Computed values

Q: What does r2SCAN+rVV10 give for an antiparallel bilayer of GaSe-type AlS on PtS2 with its upper layer shifted 1/6 of the cell's long diagonal from AbC CbbC stacking (sites lettered from the bottom, anions in capitals, strained to a common lattice, AbC AccA is at 1/3) (remark: not checked against measurements)?
A: The energy relative to AbC AccA stacking is 45.49 meV per unit cell, the interlayer spacing between the facing atomic planes is 3.491 Å and the electrostatic potential step (vacuum above minus below) is 109.4 mV.

Q: What does r2SCAN+rVV10 give for a bilayer of GaSe-type GaInS2 (S-In-Ga-S from the bottom) on HfSe2 with its upper layer shifted 5/6 of the cell's long diagonal from AbC CbbC stacking (sites lettered bottom to top, anions in capitals, strained to a common lattice, AbC AccA at 1/3) (remark: not checked against measurements)?
A: The energy relative to AbC AccA stacking is 48.73 meV per unit cell, the interlayer spacing between the facing atomic planes is 3.472 Å and the electrostatic potential step (vacuum above minus below) is 401.9 mV.